Calculated properties

Formula & Symmetry & Method & Remark & Average electronic part of the relative permittivity & Directionally averaged long-wavelength refractive index \\
\hline
barium strontium calcium arsenide BaSrCaAs$_{2}$ & Cmc2$_{1}$, no. 36 & PBEsol & doubtful & 8.365 & 2.892 \\